Computed values

Crystal, Symmetry, Theory, Remark, Excess enthalpy over a mechanical mixture of P-62m Pt2Ge and P-62m Pt2Si [meV/atom]
Pt6Si2Ge, P-6, rSCAN, doubtful: it includes the strain energy of another functional's geometry, -9.064